Compound	Symmetry	System	Method	Result
ordered YSc0.5In0.5N2	#65	P = 2 GPa	DFT (r2SCAN)	longest Y–neighbour distance in the first coordination sphere 2.372 Å; (V − V_0)/V_0 -1.093 %
Y2TeSeF2	#12	under biaxial strain of -0.5% in the (010) plane	DFT (r2SCAN)	longest Y–neighbour distance in the first coordination sphere 2.998 Å; perpendicular strain ε_⊥ along the (010) normal 0.383 %
YAgSe2	C2/m	-1% biaxial strain in the (010) plane	DFT (r2SCAN)	longest Y–neighbour distance in the first coordination sphere 2.883 Å; perpendicular strain ε_⊥ along the (010) normal 0.690 %
Y2Ir2Cu	#71	-	DFT (r2SCAN)	longest Y–neighbour distance in the first coordination sphere 3.601 Å
YPb2	#63	under biaxial strain of -0.75% in the (100) plane	DFT (r2SCAN)	longest Y–neighbour distance in the first coordination sphere 3.924 Å
YNiB2	Amm2	at 6 GPa	DFT (r2SCAN)	longest Y–neighbour distance in the first coordination sphere 3.095 Å; (V − V_0)/V_0 -4.129 %
β-Y2Si2O7	#12	under biaxial strain of -1% in the (001) plane	DFT (r2SCAN)	longest Y–neighbour distance in the first coordination sphere 2.300 Å; perpendicular strain ε_⊥ along the (001) normal 1.144 %
ordered ZnYCuAs1.5P0.5	#8	under biaxial strain of +2% in the (001) plane	DFT (r2SCAN)	longest Y–neighbour distance in the first coordination sphere 3.551 Å; perpendicular strain ε_⊥ along the (001) normal -1.941 %
ordered YAgSe1.5S0.5	#8	P = 6 GPa	DFT (r2SCAN)	longest Y–neighbour distance in the first coordination sphere 2.834 Å; (V − V_0)/V_0 -11.04 %
K2YBiS4	P2/m	+1.5% uniaxial strain along [100]	hybrid DFT (HSE06)	longest Y–neighbour distance in the first coordination sphere 2.781 Å; strain averaged over the two transverse directions -0.376 %
Y2O3	#60	P = 20 GPa	DFT (r2SCAN)	longest Y–neighbour distance in the first coordination sphere 2.319 Å; (V − V_0)/V_0 -9.803 %
orthorhombic LaYO3	#62	-	DFT (r2SCAN)	longest Y–neighbour distance in the first coordination sphere 2.293 Å